{"formula": "Mg₈HfZr₃Pb₄", "sg": "I4/mmm", "xc": "HSE06", "formation energy [eV per atom]": -0.14}
{"formula": "Ti₃Zn₃N", "sg": "Fd3̄m", "xc": "WC", "remark": "doubtful: it includes the strain energy of another functional's geometry", "formation energy [eV per atom]": -0.90}
{"formula": "MgGe₂I₆", "sg": "C2/m", "xc": "HSE06", "remark": "doubtful: it includes the strain energy of another functional's geometry", "formation energy [eV per atom]": -0.69}
{"formula": "BaGa2Si2", "sg": "Cmcm", "xc": "HSE06", "remark": "doubtful: it includes the strain energy of another functional's geometry", "formation energy [eV per atom]": -0.35}
{"formula": "Cd₂Sn₂BiSb₃", "sg": "C2", "xc": "BEEF-vdW", "remark": "doubtful: it includes the strain energy of another functional's geometry", "formation energy [eV per atom]": 0.01}
{"formula": "Zr2VCo3", "sg": "R-3m", "xc": "PET-OMat-S (machine-learned potential)", "formation energy [eV per atom]": -0.33}
{"formula": "SnZnSeTe", "sg": "P6₃mc", "xc": "r2SCAN+rVV10", "formation energy [eV per atom]": -0.40}
{"formula": "RhNiCu4", "sg": "P4/mmm", "xc": "mBEEF", "remark": "doubtful: it includes the strain energy of another functional's geometry", "formation energy [eV per atom]": 0.07}
{"formula": "kullerudite (NiSe₂)", "xc": "PBEsol", "formation energy [eV per atom]": -0.30, "experiment": "NiSe2 (Pa-3): formation enthalpy = -108.78 kJ/mol"}
{"formula": "MnAlB", "sg": "C2/m", "xc": "PET-OMat-S (machine-learned potential)", "formation energy [eV per atom]": -0.31}
{"formula": "perovskite LaLuO₃", "xc": "WC", "remark": "doubtful: it includes the strain energy of another functional's geometry", "formation energy [eV per atom]": -3.64}
{"formula": "Mg₃La₃Ir₂Au", "sg": "P6̄2m", "xc": "HSE06", "remark": "doubtful: it includes the strain energy of another functional's geometry", "formation energy [eV per atom]": -0.68}
{"formula": "Cu₂HgGeS₂Te₂", "sg": "Fmm2", "xc": "HSE06", "remark": "doubtful: it includes the strain energy of another functional's geometry", "formation energy [eV per atom]": -0.26}
{"formula": "V₃B₃C", "sg": "Cmcm", "xc": "HSE06", "remark": "doubtful: it includes the strain energy of another functional's geometry", "formation energy [eV per atom]": -0.82}
{"formula": "Sc₃Cu₃Se₄S₂", "sg": "Cm", "xc": "LDA", "remark": "doubtful: it includes the strain energy of another functional's geometry", "formation energy [eV per atom]": -1.20}
{"formula": "CrFeCo2", "sg": "I-4m2", "xc": "PBEsol", "remark": "doubtful", "formation energy [eV per atom]": 0.02}